{"formula": "a-SiO2 at a surface coverage of 4.1 OH/nm²", "case": "reaction O-SiH2Me* + H2O → O-SiHMe(OH)* + H2 (co-reactant's ligand exchange; following O-H* + SiH3Me → O-SiH2Me* + H2; the grafted Si is bonded to one O of the surface), computational cell spanning 1.45 nm^2", "xc": "transition-state theory on HSE06-D3(BJ)//r2SCAN+rVV10 with a ωB97M-V cluster correction", "remark": "r2SCAN+rVV10 missed its lab check on barriers; one patch of a glass that a learned potential made", "decadic logarithm of the unimolecular rate constant (s⁻¹) for reaction of the adsorbed complex at 300 °C": -0.9, "decadic logarithm of the unimolecular rate constant (s⁻¹) for reaction of the adsorbed complex at 400 °C": 0.8}